{"formula": "InAlPAs", "sg": "Pmm2, No. 25", "case": "ε_[001] = +1%, uniaxial", "xc": "DFT-PBEsol", "remark": "doubtful", "static relative permittivity": 13}
{"formula": "lanthanum copper oxysulfide", "sg": "P4/nmm, No. 129", "case": "-2% isotropic strain within the (001) plane", "xc": "DFT-PBEsol", "static relative permittivity": 19}
{"formula": "ScInN2", "sg": "P3m1", "case": "-1% biaxial strain in the (0001) plane", "xc": "DFT-PBEsol", "static relative permittivity": 13}
{"formula": "scandium aluminate", "sg": "R3c, No. 161", "case": "+3% isotropic strain within the (0001) plane", "xc": "DFT-PBEsol", "static relative permittivity": 18}
{"formula": "WMoS2Se2", "sg": "Cm, No. 8", "case": "ε_[010] = +0.8%, uniaxial", "xc": "PBE+D3(BJ)", "static relative permittivity": 13}
{"formula": "α-NaAlO2", "sg": "R-3m", "xc": "DFT-PBE", "static relative permittivity": 9}
{"formula": "ScCu2GaO4", "sg": "P-3m1", "case": "+1.6% uniaxial strain along [0001], other dimensions held", "xc": "DFT-PBEsol", "static relative permittivity": 12}
{"formula": "B3AsSb2", "sg": "I-4m2, No. 119", "xc": "DFT-PBEsol", "remark": "doubtful", "static relative permittivity": 12}
{"formula": "O3-NaScO2", "case": "+3% isotropic strain within the (0001) plane", "xc": "DFT-PBEsol", "static relative permittivity": 20}
{"formula": "A-type lanthanum(III) oxide", "case": "ε_biax = +3% in the (0001) plane, all other strains zero", "xc": "DFT-PBEsol", "static relative permittivity": 40, "experimental value": "unstrained La2O3 (P-3m1): static permittivity 30 (approximate value)"}
{"formula": "RuFeS4", "sg": "P2/m, No. 10", "case": "+1.5% isotropic strain within the (010) plane", "xc": "DFT-PBEsol", "remark": "doubtful", "static relative permittivity": 26}
{"formula": "BaCaMg4As4", "sg": "P2/m", "case": "-1.6% biaxial strain in the (001) plane", "xc": "DFT-PBEsol", "remark": "doubtful", "static relative permittivity": 16}
{"formula": "HfSiC2", "sg": "P63mc", "xc": "DFT-PBEsol", "remark": "doubtful", "static relative permittivity": 19}
{"formula": "Al2PAs", "sg": "R3m, No. 160", "xc": "DFT (LDA)", "static relative permittivity": 11}
{"formula": "magnesium orthotitanate", "sg": "Fd-3m, No. 227", "case": "using the Mg2SiO4 cell parameters", "xc": "DFT-PBEsol", "static relative permittivity": 8, "experimental value": "unstrained Mg2TiO4 (Fd-3m): static permittivity 16 (ceramic)"}
{"formula": "rock-salt BaSe", "sg": "Fm-3m", "case": "-0.75% biaxial strain in the (001) plane", "xc": "DFT-PBEsol", "static relative permittivity": 13, "experimental value": "unstrained BaSe (Fm-3m): static permittivity 10.7"}
{"formula": "CaFCl", "sg": "P4/nmm, No. 129", "case": "+0.75% isotropic strain within the (001) plane", "xc": "DFT (LDA)", "static relative permittivity": 10}
{"formula": "TlSe-type KInS2", "sg": "I4/mcm", "case": "on the lattice of TlInS2", "xc": "DFT (r2SCAN)", "static relative permittivity": 9}
{"formula": "Li7VO6", "sg": "R3, No. 146", "xc": "DFT-PBEsol", "static relative permittivity": 26}
{"formula": "Na2PtO2", "sg": "Immm, No. 71", "case": "ε_[001] = +1.5%, uniaxial", "xc": "DFT (r2SCAN)", "static relative permittivity": 8}
{"formula": "La2Si2O7", "sg": "P21/m", "case": "+1% biaxial strain in the (001) plane", "xc": "DFT (r2SCAN)", "static relative permittivity": 11}
{"formula": "gamma-CuI", "sg": "F-43m", "xc": "PBEsol+D3(BJ)", "remark": "doubtful", "static relative permittivity": 8, "experimental value": "static permittivity 6.5"}
{"formula": "chalcopyrite lithium selenogallate", "xc": "DFT-PBEsol", "static relative permittivity": 9}
{"formula": "portlandite CaH2O2", "case": "-1.5% isotropic strain within the (0001) plane", "xc": "PBE+D3(BJ)", "static relative permittivity": 11}